Calculated properties

r2SCAN predicts that monoclinic Cd$_3$Hg$_3$Se$_5$Te in C2/m, no. 12 (cell parameters taken from Zn$_3$Hg$_3$Se$_5$Te) has a mean distance to the nearest neighbour of 2.772 Å and a mean distance from the Cd site to its 6 nearest neighbours of 2.846 Å.

r2SCAN gives monoclinic InB$_3$NP$_3$ in Pm, no. 6 (cell parameters taken from GaB$_3$NP$_3$) a mean distance to the nearest neighbour of 1.839 Å and a mean distance from the In site to its first shell of neighbours of 2.042 Å.

r2SCAN gives tetragonal CaCuZn$_2$Se$_4$ in I$\bar{4}$2m, no. 121 (under uniaxial strain of +2.4% in the [110] direction, other dimensions fixed) a mean distance to the nearest neighbour of 2.494 Å, a shortest distance from Cu to its first shell of neighbours of 2.427 Å and a longest distance from Cu to its first shell of neighbours of 2.438 Å.

r2SCAN gives monoclinic Na$_4$Y$_2$ScInS$_8$ in C2/m, no. 12 (cell parameters taken from Na$_4$Y$_2$ScInSe$_8$) a mean distance to the nearest neighbour of 2.808 Å and a mean distance from the S site to its 6 nearest neighbours of 2.917 Å.